DFT results

Formula; Space group; Case; Method; Remark; Result
Ca3Cu2(AsO4)4; P1; -; r2SCAN+U; -; four-phonon scattering fraction for heat-carrying modes at 300 K from the Boltzmann transport equation with r2SCAN+U 22.5 %
Ruddlesden-Popper Ba2PbO4; I4/mmm; -; r2SCAN meta-GGA; -; K_0 97 GPa
PtB; R-3m; -; r2SCAN+D4; -; "G 68 GPa; E 183 GPa"
perovskite lutetium nickelate; No. 62; -; r2SCAN meta-GGA; -; "G 93 GPa; E 243 GPa"
BeGeAsP; No. 9; (021) surface; r2SCAN+rVV10; may be polar; surface energy per unit area 1.29 J/m^2
Ba2Sn3S8; No. 12; -; r2SCAN+rVV10; -; "density ρ 4.14 g/cm^3; E_compound − E_competing phases 75 meV atom⁻¹; cohesive energy 4.14 eV atom⁻¹"
gittinsite (CaZrSi2O7); -; element: Ca; r2SCAN, harmonic; -; RMS displacement of Ca along one axis at 298 K (r2SCAN) 0.101 angstrom
BaPbCl2F2; No. 129; -; r2SCAN+rVV10; -; "G 21 GPa; E 56 GPa"